Simulation summary

MgRuAl4 (Pmma, No. 51) by r2SCAN → single-crystal elastic constant C44 54.1 GPa, single-crystal elastic constant C55 76.6 GPa, single-crystal elastic constant C66 79.5 GPa
Zn3Ti2O7 (Cmc2_1, No. 36) by r2SCAN → single-crystal elastic constant C44 61.9 GPa, single-crystal elastic constant C55 72.1 GPa, single-crystal elastic constant C66 87.3 GPa
BiCoO(AsO4) (P-1, No. 2) by r2SCAN+U → single-crystal elastic constant C44 38.0 GPa, single-crystal elastic constant C55 40.4 GPa, single-crystal elastic constant C66 33.9 GPa, single-crystal elastic constant C14 5.4 GPa, single-crystal elastic constant C15 -5.3 GPa, single-crystal elastic constant C16 8.0 GPa
Sn5F12 (P21/c) by r2SCAN → single-crystal elastic constant C44 9.8 GPa, single-crystal elastic constant C55 13.4 GPa, single-crystal elastic constant C66 14.0 GPa, single-crystal elastic constant C15 14.0 GPa, single-crystal elastic constant C25 3.7 GPa, single-crystal elastic constant C35 -0.4 GPa